Formula, System, Method, Remark, "log10(D [cm²/s]) (q = +2, T = 100 °C)", "log10(D [cm²/s]) (q = +2, T = 200 °C)", "log10(D [cm²/s]) (q = +2, T = 300 °C)", "log10(D [cm²/s]) (q = +2, T = 400 °C)"
O vacancy in a-InGaZnO4 (quench rate 270 K/ps), 168-atom sample no. 5, HISS + transition-state theory with r²SCAN prefactors, a learned potential made the glass; not checked against measurements; the highest saddle's energy is only estimated; corrected for the glass's own relaxation; a lower path may be missing, -14.5, -11.9, -10.3, -9.2